DFT results

HSE gives ordered GeTe0.25Se0.75 in #160 (remark: doubtful: it includes the strain energy of another functional's geometry) a mixing energy relative to GeTe and GeSe in the R3m structure of 23.16 meV per atom.